Simulation summary

Formula & Space group & System & Method & Result \\
\hline
Cs3TeO4F & P-43m, no. 215 & (111)-plane biaxial strain: +3% & r2SCAN meta-GGA & energy relative to the unstrained cell 5.618 meV/atom; mean in-plane stress, positive in tension 1.076 GPa \\
Ca4OS3 & Pmn21 & +3.6% shear strain between [100] and [010] & BEEF-vdW & energy relative to the unstrained cell 0.448 meV/atom; shear stress 0.151 GPa \\
ordered In0.25Ga0.75As & Pmm2, no. 25 & (010)-plane biaxial strain: +1% & GFN1-xTB (tight binding) & energy relative to the unstrained cell 1.599 meV/atom; mean in-plane stress, positive in tension 1.066 GPa \\
2H-SnS2 & P-3m1, no. 164 & +0.8% uniaxial strain parallel to [11-20] & vdW-DF2 & energy relative to the unstrained cell 0.429 meV/atom; uniaxial stress, positive in tension 0.658 GPa \\
Zn3MoN4 & Pmn21 & -3% biaxial strain in the (001) plane, other dimensions held & r2SCAN+SOC & energy relative to the unstrained cell 27.03 meV/atom; mean in-plane stress, positive in tension -12.68 GPa \\
rock-salt SrO & - & -2.4% uniaxial strain parallel to [111] & PET-MAD-S 1.6 (machine-learned potential) & energy relative to the unstrained cell 4.177 meV/atom; uniaxial stress, positive in tension -3.143 GPa \\
Zn2SnSiN4 & I-4 & +1% biaxial strain in the (001) plane & r2SCAN+D3(BJ) & energy relative to the unstrained cell 1.579 meV/atom; mean in-plane stress, positive in tension 2.147 GPa \\
TaP & I41md & -3.6% uniaxial strain along [001] & DFT-LDA & energy relative to the unstrained cell 16.04 meV/atom; uniaxial stress, positive in tension -9.303 GPa \\
ordered Ge0.5Si0.5O2 & Cmmm, no. 65 & (010)-plane biaxial strain: +0.8% & DFT (PBEsol) & energy relative to the unstrained cell 2.534 meV/atom; mean in-plane stress, positive in tension 5.942 GPa \\
chalcopyrite ZnSnN2 & - & (001)-plane biaxial strain: -0.5% & DFT (PBEsol) & energy relative to the unstrained cell 0.348 meV/atom; mean in-plane stress, positive in tension -0.837 GPa \\
ordered LiCl0.5I0.5 & I-42d, no. 122 & (001)-plane biaxial strain: +3% & DFT-LDA & energy relative to the unstrained cell 1.862 meV/atom; mean in-plane stress, positive in tension 0.365 GPa \\
wurtzite GaN & - & (11-20)-plane biaxial strain: +1% & AM05 & energy relative to the unstrained cell 2.497 meV/atom; mean in-plane stress, positive in tension 3.802 GPa \\